{"compound": "sphalerite-structure ZnO:Cd (8.33 at.% of cations)", "system": "zero stress, one Zn44Cd4O48 special quasirandom structure (SQS)", "method": "DFT (PBEsol)", "remark": "not checked against measurements", "energy referenced to the wurtzite polymorph [meV per formula unit]": 14.0}
{"compound": "Al0.75Sc0.25N:Hf with compensating cation vacancies, layered hexagonal with the layers fixed flat, cation-site fractions 12.5% Hf and 4.17% vacant", "system": "zero stress, one Al28Sc12Hf6N48 special quasirandom structure (SQS)", "method": "HSE06 on r2SCAN+rVV10 geometries", "remark": "not checked against measurements", "energy referenced to the wurtzite polymorph [meV per formula unit]": 60.1}
{"compound": "B1-phase AlN with Zn occupying 8.33% and Si occupying 8.33% of cation sites", "system": "zero stress, one Al40Zn4Si4N48 special quasirandom structure (SQS)", "method": "HSE06 on r2SCAN+rVV10 geometries", "remark": "the same calculation in r2SCAN+rVV10 missed its lab check", "energy referenced to the wurtzite polymorph [meV per formula unit]": 371.9}
{"compound": "Sc-doped rocksalt GaN with 50% of the cation sites substituted", "system": "zero stress, one Ga24Sc24N48 special quasirandom structure (SQS)", "method": "DFT (PBEsol)", "remark": "the same calculation in r2SCAN+rVV10 missed its lab check", "energy referenced to the wurtzite polymorph [meV per formula unit]": 59.1}
{"compound": "layered hexagonal (held flat) ZnO with Ti on 2.08% of the cation sites and compensating vacancies on 2.08% of the cation sites", "system": "stress-free, one quasi-random Zn46TiO48 cell", "method": "DFT (r2SCAN)", "remark": "not checked against measurements", "energy referenced to the wurtzite polymorph [meV per formula unit]": 99.4}
{"compound": "rock salt ZnO", "system": "stress-free", "method": "RPA@r2SCAN on r2SCAN+rVV10 geometries", "remark": "the same calculation in r2SCAN+rVV10 missed its lab check", "energy referenced to the wurtzite polymorph [meV per formula unit]": 161.8}
{"compound": "rock salt Al0.67Sc0.33N with compensating vacancies on 2.08% of the cation sites and compensating vacancies on 2.08% of the N sites", "system": "zero stress, one Al31Sc16N47 special quasirandom structure (SQS)", "method": "DFT (LDA)", "remark": "the same calculation in r2SCAN+rVV10 missed its lab check", "energy referenced to the wurtzite polymorph [meV per formula unit]": -30.0}
{"compound": "layered hexagonal (held flat) ZnO with Sc on 4.17% of the cation sites and compensating vacancies on 2.08% of the cation sites", "system": "stress-free, one quasi-random Zn45Sc2O48 cell", "method": "r2SCAN+rVV10", "remark": "not checked against measurements", "energy referenced to the wurtzite polymorph [meV per formula unit]": 77.5}
{"compound": "zinc blende GaN with Sc on 45.8% of the cation sites", "system": "stress-free, one quasi-random Ga26Sc22N48 cell", "method": "HSE06 on r2SCAN+rVV10 geometries", "remark": "not checked against measurements", "energy referenced to the wurtzite polymorph [meV per formula unit]": 85.0}
{"compound": "B1-phase GaN with Mg occupying 25% and Ti occupying 25% of cation sites", "system": "zero stress, one Ga24Mg12Ti12N48 special quasirandom structure (SQS)", "method": "DFT (LDA)", "remark": "the same calculation in r2SCAN+rVV10 missed its lab check", "energy referenced to the wurtzite polymorph [meV per formula unit]": 209.7}
{"compound": "B1-phase GaN with Zn occupying 12.5% and Si occupying 12.5% of cation sites", "system": "zero stress, one Ga36Zn6Si6N48 special quasirandom structure (SQS)", "method": "DFT (LDA)", "remark": "the same calculation in r2SCAN+rVV10 missed its lab check", "energy referenced to the wurtzite polymorph [meV per formula unit]": 795.8}
{"compound": "cubic zinc-blende AlN with 16.7% of the cations substituted by Zn and 16.7% by Hf", "system": "zero stress, one Al32Zn8Hf8N48 special quasirandom structure (SQS)", "method": "r2SCAN+rVV10", "remark": "not checked against measurements", "energy referenced to the wurtzite polymorph [meV per formula unit]": 32.5}
{"compound": "sphalerite-structure ZnO:Ca (4.17 at.% of cations)", "system": "zero stress, one Zn46Ca2O48 special quasirandom structure (SQS)", "method": "r2SCAN+rVV10", "remark": "not checked against measurements", "energy referenced to the wurtzite polymorph [meV per formula unit]": 19.9}
{"compound": "AlN:Mg,Hf (25 and 25 cat%, respectively), layered hexagonal structure with the layers fixed flat", "system": "zero stress, one Al24Mg12Hf12N48 special quasirandom structure (SQS)", "method": "HSE06 on r2SCAN+rVV10 geometries", "remark": "not checked against measurements", "energy referenced to the wurtzite polymorph [meV per formula unit]": 30.9}
{"compound": "B1-phase Al0.75Sc0.25N with Zn occupying 8.33% and Si occupying 8.33% of cation sites", "system": "zero stress, one Al28Sc12Si4Zn4N48 special quasirandom structure (SQS)", "method": "DFT (PBEsol)", "remark": "the same calculation in r2SCAN+rVV10 missed its lab check", "energy referenced to the wurtzite polymorph [meV per formula unit]": 166.6}
{"compound": "cubic zinc-blende AlN with 16.7% of the cations substituted by Mg and 8.33% by V", "system": "zero stress, one Al36Mg8V4N48 special quasirandom structure (SQS)", "method": "DFT (PBEsol)", "remark": "not checked against measurements; a structure has almost no gap, so the k-mesh may be too coarse", "energy referenced to the wurtzite polymorph [meV per formula unit]": 99.9}